- gaseous benzotriazole, C atom (bonded to H and 2 C; C-C 1.38 to 1.39 Å), molecule in isolation: r²SCAN ΔSCF on r²SCAN+rVV10 geometries C 1s binding energy (referenced to the vacuum level, calibrated to one measured line) 290.77 eV, carbon 1s core-electron binding energy shift (ΔCEBE) from C bonded to 4 H in gaseous CH$_{4}$ -0.07 eV, C 1s XPS shift due to initial-state effects, relative to C with 4 bonded H neighbors in CH$_{4}$ vapor 1.39 eV, C 1s core-level shift minus its initial-state part, relative to C bonded to 4 H in gas-phase CH$_{4}$ -1.46 eV
- Si(100)-(2×1), with one OH and one H on each dimer, and every OH on the same side of the row, C atom (in C3H9Si; bonded to 3 H and Si; one of 3 alike) of the adsorbed product of the step O-H* + SiMe3(NMe2) → O-SiMe3* + HNMe2, coverage 0.85 per nm²: PBEsol ΔSCF on r²SCAN+rVV10 geometries (remark: its lab check passed, but had no case like this; the product may have lower forms) C 1s binding energy (referenced to the vacuum level of the adsorbate-free surface, calibrated to one measured line) 288.61 eV
- bare AlN(10-10), C atom (bonded to H and 2 C; one of 3 alike) of intact adsorbed RuCp2, coverage 1.08 per nm²: HSE06 ΔSCF on r²SCAN+rVV10 geometries (remark: its lab check passed, but had no case like this; partly dissociated, with a bond stretched by over 18%) C 1s binding energy (referenced to the vacuum level of the adsorbate-free surface, calibrated to one measured line) 289.69 eV
- pristine Ru(0001), C atom (in C3H7Cl2Si; bonded to 2 H, C and Si) of reacted Si(nPr)Cl3 (split into C3H7Cl2Si (on Ru) and Cl (on Ru)), adsorbate coverage of 0.99 per nm²: RPBE ΔSCF on r²SCAN+rVV10 geometries (remark: its lab check passed, but had no case like this; other products may be lower) C 1s binding energy (referenced to the Fermi level, calibrated to one measured line) 284.03 eV
- α-cristobalite SiO$_{2}$(101) slab with single (Q3) silanols at a coverage of 4.9 nm⁻², C atom (in a molecule with no bond to the surface; bonded to 3 H and N; one of 4 alike) of intact adsorbed Hf(NEtMe)4, adsorbate coverage of 0.61 per nm²: r²SCAN ΔSCF on r²SCAN+rVV10 geometries (remark: its lab check passed, but had no case like this; at best metastable, as a reacted form is lower) C 1s binding energy (referenced to the vacuum level of the adsorbate-free surface, calibrated to one measured line) 290.82 eV
- pristine Mo(110), C atom (bonded to 3 H and Hf, and to 2 Mo of the surface) of intact adsorbed HfCp2Me2, adsorbate coverage of 0.89 per nm²: r²SCAN ΔSCF on r²SCAN+rVV10 geometries (remark: its lab check passed, but had no case like this; partly dissociated, with a bond stretched by over 18%; at best metastable, as a reacted form is lower) C 1s binding energy (referenced to the Fermi level, calibrated to one measured line) 284.52 eV
- pristine Ir(111), C atom (bonded to H, N and C, and to Ir of the surface; one of 2 alike) of intact adsorbed pyridine, adsorbate coverage of 0.98 per nm²: r²SCAN ΔSCF on r²SCAN+rVV10 geometries (remark: its lab check passed, but had no case like this) C 1s binding energy (referenced to the Fermi level, calibrated to one measured line) 284.85 eV
- gaseous acetonitrile (MeCN), C atom (bonded to 3 H and C), isolated molecule: PBEsol ΔSCF on r²SCAN+rVV10 geometries C 1s binding energy (referenced to the vacuum level, calibrated to one measured line) 292.76 eV, carbon 1s core-electron binding energy shift (ΔCEBE) from C bonded to 4 H in gaseous CH$_{4}$ 1.92 eV
- bare amorphous InGaZnO4, C atom (in C2H5; bonded to 2 H and C, and to In of the surface) of reacted ZnEt2 (split into C2H5Zn (on O) and C2H5 (on In)), coverage 0.86 per nm²: HSE06 ΔSCF on r²SCAN+rVV10 geometries (remark: its lab check passed, but had no case like this; one small patch, and a learned potential made the glass; other products may be lower) C 1s binding energy (referenced to the vacuum level of the adsorbate-free surface, calibrated to one measured line) 289.90 eV
- gaseous ethylenediamine, C atom (bonded to 2 H, N and C; one of 2 alike), molecule in isolation: PBEsol ΔSCF on r²SCAN+rVV10 geometries C 1s binding energy (referenced to the vacuum level, calibrated to one measured line) 291.35 eV, carbon 1s core-electron binding energy shift (ΔCEBE) from C bonded to 4 H in gaseous CH$_{4}$ 0.51 eV
- gaseous diethylselenium (SeEt2), C atom (bonded to 2 H, C and Se; one of 2 alike), molecule in isolation: r²SCAN ΔSCF on r²SCAN+rVV10 geometries (remark: its lab check passed, but lacked some of these elements) C 1s binding energy (referenced to the vacuum level, calibrated to one measured line) 290.85 eV, carbon 1s core-electron binding energy shift (ΔCEBE) from C bonded to 4 H in gaseous CH$_{4}$ 0.01 eV, C 1s XPS shift due to initial-state effects, relative to C with 4 bonded H neighbors in CH$_{4}$ vapor 1.29 eV, C 1s core-level shift minus its initial-state part, relative to C bonded to 4 H in gas-phase CH$_{4}$ -1.28 eV
- hydroxylated anatase TiO$_{2}$(001) at a terminal OH coverage of 4.7 nm⁻², C atom (bonded to 3 H and N; one of 2 alike) of intact adsorbed SiMe3(NMe2), adsorbate coverage of 0.78 per nm²: r²SCAN ΔSCF on r²SCAN+rVV10 geometries (remark: its lab check passed, but had no case like this; the real surface's full reconstruction is left out; at best metastable, as a reacted form is lower) C 1s binding energy (referenced to the vacuum level of the adsorbate-free surface, calibrated to one measured line) 290.57 eV
- pristine (0001) facet of α-phase Al$_{2}$O$_{3}$, C atom (bonded to 3 H and C; one of 6 alike) of intact adsorbed SiH2(NHtBu)2, adsorbate coverage of 0.73 per nm²: r²SCAN ΔSCF on r²SCAN+rVV10 geometries (remark: its lab check passed, but had no case like this; partly dissociated, with a bond stretched by over 18%; a bond of the surface opens) C 1s binding energy (referenced to the vacuum level of the adsorbate-free surface, calibrated to one measured line) 289.72 eV
- bare C54-phase TiSi$_{2}$(001), C atom (bonded to 3 H and N; one of 2 alike) of intact adsorbed SiMe3(NMe2), adsorbate coverage of 0.64 per nm²: r²SCAN ΔSCF on r²SCAN+rVV10 geometries (remark: its lab check passed, but had no case like this; the thin slab distorts; the surface is metastable, as it has a lower form; a bond of the surface opens) C 1s binding energy (referenced to the Fermi level, calibrated to one measured line) 286.27 eV
- hydroxylated monoclinic HfO$_{2}$($\bar{1}$11) surface (2.3 terminal OH/nm², 2.3 bridging OH/nm²), C atom (bonded to H, C and N; 2.6 Å above the adsorbate-free surface's top heavy atom) of intact adsorbed imidazole, adsorbate coverage of 0.76 per nm²: HSE06 ΔSCF on r²SCAN+rVV10 geometries (remark: its lab check passed, but had no case like this) C 1s binding energy (referenced to the vacuum level of the adsorbate-free surface, calibrated to one measured line) 291.73 eV
- H:Si$_{0.5}$Ge$_{0.5}$(100)-(2×1) with both atoms of every dimer singly H-terminated, C atom (in CH3; bonded to 3 H, and to Si of the surface) of reacted GaMe3 (split into C2H6Ga (on Ge) and CH3 (on Si)), adsorbate coverage of 0.82 per nm²: r²SCAN ΔSCF on r²SCAN+rVV10 geometries (remark: its lab check passed, but had no case like this; one random arrangement of the alloy; other products may be lower) C 1s binding energy (referenced to the vacuum level of the adsorbate-free surface, calibrated to one measured line) 289.07 eV
- clean (110) surface of RuAl, C atom (bonded to 2 H and 2 C; one of 2 alike) of intact adsorbed tricarbonyl(1,3-cyclohexadiene)ruthenium, adsorbate coverage of 1.00 per nm²: RPBE ΔSCF on r²SCAN+rVV10 geometries (remark: its lab check passed, but had no case like this; a charge-transfer final state, so the main line may lie higher) C 1s binding energy (referenced to the Fermi level, calibrated to one measured line) 284.68 eV
- gaseous methyl isocyanide (CNMe), C atom (bonded to N), molecule in isolation: PBEsol ΔSCF on r²SCAN+rVV10 geometries C 1s binding energy (referenced to the vacuum level, calibrated to one measured line) 292.35 eV, carbon 1s core-electron binding energy shift (ΔCEBE) from C bonded to 4 H in gaseous CH$_{4}$ 1.51 eV
- gaseous 2,4-dimethyl-1,3-pentadiene (Hdmpd), C atom (bonded to 3 C; the lower in binding energy of 2 such), molecule in isolation: HSE06 ΔSCF on r²SCAN+rVV10 geometries C 1s binding energy (referenced to the vacuum level, calibrated to one measured line) 290.28 eV, carbon 1s core-electron binding energy shift (ΔCEBE) from C bonded to 4 H in gaseous CH$_{4}$ -0.56 eV
- gaseous 1-methylcyclopentadiene (MeCpH), C atom (bonded to H and 2 C; C-C 1.35 to 1.46 Å; the lower in binding energy of 2 such), molecule in isolation: RPBE ΔSCF on r²SCAN+rVV10 geometries C 1s binding energy (referenced to the vacuum level, calibrated to one measured line) 289.85 eV, carbon 1s core-electron binding energy shift (ΔCEBE) from C bonded to 4 H in gaseous CH$_{4}$ -0.99 eV
- clean Si-Co-Si trilayer-terminated CoSi$_{2}$(111), C atom (bonded to 4 Si of the surface) of reacted CF (split into C (on Si) and F (on Si)), adsorbate coverage of 0.91 per nm²: RPBE ΔSCF on r²SCAN+rVV10 geometries (remark: its lab check passed, but had no case like this; other products may be lower) C 1s binding energy (referenced to the Fermi level, calibrated to one measured line) 282.70 eV
- TiN(111), with a full layer of O in the places of the next N, and H on one O in three, C atom (bonded to O and 2 C, and to Ti of the surface) of intact adsorbed hexafluoroacetylacetone (enol), coverage 1.08 per nm²: RPBE ΔSCF on r²SCAN+rVV10 geometries (remark: its lab check passed, but had no case like this; an idealized termination; a bond of the surface opens) C 1s binding energy (referenced to the Fermi level, calibrated to one measured line) 285.54 eV
- clean (110) surface of NiAl, C atom (bonded to 3 H and C) of intact adsorbed EtSH, adsorbate coverage of 1.08 per nm²: RPBE ΔSCF on r²SCAN+rVV10 geometries (remark: its lab check passed, but had no case like this; the hole is probably overscreened in this small cell; a charge-transfer final state, so the main line may lie higher) C 1s binding energy (referenced to the Fermi level, calibrated to one measured line) 285.85 eV
- amorphous Si3N4 with 4.3 NH2 and 4.3 NH per nm², C atom (bonded to 3 H and O; one of 4 alike) of intact adsorbed Hf(OMe)4, coverage 0.86 per nm²: HSE06 ΔSCF on r²SCAN+rVV10 geometries (remark: its lab check passed, but had no case like this; one small patch, and a learned potential made the glass; the surface is metastable, as it has a lower form) C 1s binding energy (referenced to the vacuum level of the adsorbate-free surface, calibrated to one measured line) 290.57 eV